Computed values

AlGaS$_3$ (R$\bar{3}$c, #167); DFT-PBEsol; formation energy from the elements -0.8 eV per atom
PtMoSe4, sheet; DFT-r2SCAN; mean nearest-neighbour (NN) spacing 2.534 angstrom; height difference Δz between the highest and lowest atoms 3.474 angstrom; length of lattice vector a 3.390 angstrom; lattice constant b 5.967 angstrom; avg. NN distance at the Pt site (6 neighbors) 2.605 angstrom